Relaxed structures from a DFT study of Cu on Zn's site next to Ga on Zn's site in ZnO (P63mc)

They can include metastable forms, forms that only their symmetry keeps from distorting, and reference structures, such as a clean host or a free molecule. Many lattices were held, and may come from another functional. Learned potentials proposed many of the starting structures, and made any amorphous part.

A supercell with the defect (1 Cu, 1 Ga, 70 O and 68 Zn atoms, charge +1, net moment 1 μB), relaxed in HSE06:
140
Lattice="0 11.2078 -5.2115 8.0885 -8.4059 -5.2115 -8.0885 -8.4059 -5.2115" pbc="T T T"
O 0.007 -9.343 -13.649
O -0.04 -3.763 -13.633
Zn 0 -7.473 -13.033
Zn -1.656 -4.693 -13.022
Zn 1.617 -4.682 -13.031
Cu 0.15 -1.951 -13.033
Zn -3.235 -1.87 -13.042
Zn 3.257 -1.863 -13.029
O -1.611 0.931 -11.177
O 3.243 -7.468 -11.06
O 1.623 -4.673 -11.055
O -3.223 -1.863 -11.067
O 0.034 -1.878 -11.125
O 3.245 -1.869 -11.053
O -4.841 0.931 -11.062
O 1.61 0.941 -11.051
O 4.847 0.932 -11.053
O 0.004 -13.079 -11.02
O -1.616 -10.272 -11.045
O 1.62 -10.268 -11.039
O -3.242 -7.477 -11.038
O 0 -7.473 -11.043
O -1.625 -4.67 -11.047
Zn 0.003 -9.336 -10.461
Zn -1.593 -0.966 -10.465
Zn -0.011 -14.959 -10.42
Zn -1.62 -12.145 -10.444
Zn 1.627 -12.134 -10.422
Zn -1.622 -6.536 -10.432
Zn 1.628 -6.539 -10.434
Zn -3.244 -3.734 -10.426
Zn 0.003 -3.749 -10.441
Zn 3.241 -3.737 -10.427
Zn -4.849 -0.941 -10.427
Zn 1.639 -0.931 -10.43
Zn 4.861 -0.934 -10.42
Zn -6.469 1.862 -10.427
Zn -3.247 1.875 -10.427
Zn 0.013 1.883 -10.419
Zn 3.241 1.872 -10.418
Zn 6.47 1.858 -10.425
O 3.228 -9.326 -8.453
O 1.608 -6.553 -8.452
O -1.622 -6.54 -8.451
O -0.001 -3.731 -8.466
O -4.845 -0.935 -8.45
O -1.604 -0.927 -8.5
O 1.615 -0.933 -8.458
O -3.224 1.865 -8.467
O -0.012 1.865 -8.462
O 1.608 4.669 -8.45
O 1.631 -12.093 -8.423
O -1.634 -12.031 -8.435
O -3.147 -9.385 -8.415
O -0.091 -9.38 -8.419
O -4.849 -6.551 -8.444
O 4.856 -6.535 -8.445
O -6.47 -3.74 -8.435
O -3.237 -3.734 -8.449
O 3.233 -3.74 -8.445
O 6.476 -3.739 -8.435
O 4.849 -0.94 -8.437
O -6.468 1.862 -8.448
O 3.23 1.871 -8.441
O 6.462 1.853 -8.442
O -4.863 4.675 -8.445
O -1.623 4.674 -8.447
O 4.846 4.681 -8.449
Zn -4.868 -10.292 -7.821
Ga -1.615 -10.285 -7.839
Zn 4.853 -10.268 -7.82
Zn 1.636 -10.245 -7.805
Zn -3.234 -7.45 -7.815
Zn 3.242 -7.46 -7.818
Zn -0.008 -7.444 -7.816
Zn -4.851 -4.672 -7.818
Zn -1.617 -4.661 -7.829
Zn 1.613 -4.672 -7.831
Zn 4.853 -4.669 -7.819
Zn -6.461 -1.869 -7.82
Zn -3.221 -1.863 -7.835
Zn 0.001 -1.867 -7.824
Zn 3.229 -1.873 -7.821
Zn 6.473 -1.869 -7.829
Zn -4.846 0.933 -7.825
Zn -1.618 0.926 -7.813
Zn 1.611 0.935 -7.822
Zn 4.842 0.927 -7.816
Zn -3.238 3.737 -7.82
Zn -0.009 3.737 -7.815
Zn 3.224 3.741 -7.819
Zn -1.613 6.543 -7.815
Zn 1.614 6.534 -7.819
O -1.616 -4.67 -5.852
O 1.612 -4.673 -5.852
O -3.227 -1.864 -5.856
O -6.474 -7.472 -5.828
O -3.233 -7.478 -5.846
O -0.011 -7.476 -5.849
O 3.227 -7.472 -5.841
O 6.466 -7.479 -5.835
O -4.853 -4.668 -5.834
O 4.856 -4.671 -5.833
O -0.001 -1.868 -5.85
O 3.235 -1.868 -5.831
O -1.616 0.93 -5.844
O 1.611 0.935 -5.844
O -3.232 3.735 -5.844
O -0.001 3.733 -5.839
O 3.231 3.738 -5.84
O -1.613 6.538 -5.835
O 1.624 6.536 -5.84
O 0.004 9.338 -5.84
Zn -4.854 -6.536 -5.212
Zn -1.621 -6.527 -5.208
Zn 1.612 -6.536 -5.215
Zn 4.847 -6.545 -5.219
Zn -3.228 -3.73 -5.221
Zn -0.001 -3.735 -5.216
Zn 3.227 -3.744 -5.223
Zn -4.837 -0.928 -5.224
Zn -1.615 -0.935 -5.209
Zn 1.61 -0.93 -5.218
Zn 4.849 -0.937 -5.246
Zn -3.23 1.87 -5.213
Zn -0.003 1.869 -5.206
Zn 3.224 1.872 -5.217
Zn -1.616 4.669 -5.209
Zn 1.612 4.669 -5.207
Zn 0.006 7.47 -5.21
O -3.228 -3.727 -3.241
O 0.004 -3.732 -3.238
O 3.238 -3.737 -3.241
O -1.614 -0.933 -3.233
O 1.635 -0.931 -3.235
O 0.001 1.869 -3.225
Zn 0.004 -1.867 -2.608
Zn -1.618 0.933 -2.604
Zn 1.613 0.935 -2.598
Zn 0.003 3.734 -2.593
